Compound & Space group & System & Method & Surface energy [J m-2] \\
\hline
orthorhombic YInTiO$_{5}$ & Pnma, no. 62 & (001) face & r²SCAN & 1.08 \\
orthorhombic TaNiAs & Pnma, no. 62 & (210) face, no spin & r²SCAN & 1.43 \\
monoclinic Ag$_{2}$Se & P2$_{1}$/c, no. 14 & (10-4) face & r²SCAN & 0.29 \\
triclinic ZnIn$_{16}$Al$_{14}$SiP$_{32}$ & P1, no. 1 & (110) face, another cut & r2SCAN+rVV10 & 1.01 \\